formula & space group & case & functional & result \\
\hline
tetragonal Zr$_3$LiN$_4$ & I4/mmm & - & DFT-r2SCAN & E$_f$ -1.76 eV per atom \\
Li2NiP2 & I-4m2 & - & DFT-r2SCAN & magnetic moment per atom 0.00 Bohr magnetons per atom \\
cubic AuMgN & F$\bar{4}$3m & - & DFT-r2SCAN & E$_f$ 0.35 eV per atom \\
rhombohedral TiGe$_2$N$_4$ & R$\bar{3}$ & - & DFT-r2SCAN & atomic volume 12.9 Å³/atom \\
orthorhombic ZnC$_8$N$_6$ & Pmna & - & r2SCAN+rVV10 & magnetic moment per atom 0.00 Bohr magnetons per atom \\
LiV2WO6 & R3 & - & DFT-r2SCAN & atomic volume 10.2 Å³/atom \\
CeTh2O6 & P-3m1 & - & r2SCAN+rVV10 & magnetic moment per atom 0.00 Bohr magnetons per atom \\
orthorhombic BiSnLa & Cmcm & - & DFT-PBE & magnetic moment per atom 0.00 Bohr magnetons per atom \\
trigonal Be$_2$ZnN$_2$ & P$\bar{3}$m1 & - & DFT-r2SCAN & E$_f$ -0.72 eV per atom \\
trigonal Sb$_2$TeSe$_2$ & P3m1 & - & HSE06 with spin-orbit coupling & VBM Rashba splitting coefficient calculated with HSE06 1.31 eV Å; overall uniaxial spin fraction at the conduction band minimum in HSE06 50 %; difference between the minimum direct gap and the fundamental gap (HSE06+SOC) 0.00 eV; overall uniaxial spin fraction at the valence band maximum in HSE06 50 %; valley splitting at the valence band maximum (HSE06) 0.000 meV \\
orthorhombic ScKBrCl$_2$ & Cmcm & - & r2SCAN+rVV10 & magnetic moment per atom 0.00 Bohr magnetons per atom \\
cubic HgMgCs$_2$Br$_6$ & Fm$\bar{3}$m & - & r2SCAN+rVV10 & conduction-band effective mass 0.21 m0 \\
KIO3 & R-3 & gap: HSE06 & the Bethe-Salpeter equation (on r2SCAN's bands, from HSE06's gap) & energy of the lowest optically active exciton (with E$_g$ from HSE06) 3.90 eV \\
CeSiO4 & Cmcm & - & r2SCAN+rVV10 & density 5.15 g/cm^3; formation energy ΔE$_{cp}$ relative to the most competing phases 91 meV atom⁻¹; energy of cohesion 6.75 eV per atom \\
orthorhombic MnNi$_3$O$_4$ & Cmmm & - & DFT-HSE06 & calculated min. direct gap 3.57 eV; density 6.45 g/cm^3 \\
ZnTi(BO3)2 & R-3 & - & DFT-r2SCAN & electronic contribution to the dielectric constant 4.44 \\
rhombohedral Bi$_2$Pt$_2$PdTe$_2$ & R3m & element: Pt & r2SCAN, with a core hole & site-averaged platinum 4f7/2 XPS binding energy calculated with a core hole 71.78 eV; range of Pt 4f7/2 core-level binding energies across sites 0.87 eV \\
orthorhombic In$_3$Cu & Cmcm & - & DFT-r2SCAN & density 7.59 g/cm^3; energy of cohesion 2.78 eV per atom; total density of states (TDOS) at E$_F$ 0.35 per eV per atom \\
monoclinic Zr$_4$Sc$_2$O$_2$Se$_9$ & C2/m & - & DFT-HSE06 & calculated E$_g$ 1.10 eV \\
hexagonal ThAgRbF$_6$ & P$\bar{6}$ & - & DFT-r2SCAN & density 6.08 g/cm^3; formation energy ΔE$_{cp}$ relative to the most competing phases 39 meV atom⁻¹; energy of cohesion 5.06 eV per atom \\
trigonal NbTeSe & P3m1 & - & DFT-r2SCAN & density 6.43 g/cm^3; formation energy ΔE$_{cp}$ relative to the most competing phases 56 meV atom⁻¹; energy of cohesion 4.47 eV per atom; total density of states (TDOS) at E$_F$ 0.51 per eV per atom \\
trigonal Cu$_5$LiI$_6$ & P3m1 & - & DFT-HSE06 & calculated E$_g$ 3.10 eV \\
CuSCN & P63mc & - & HSE06, on the structure from r2SCAN & ε$_∞$ (HSE06) 4.02 \\
orthorhombic gallium(III) oxide & Cmc2$_1$ & - & r2SCAN+rVV10 & magnetic moment per atom 0.00 Bohr magnetons per atom \\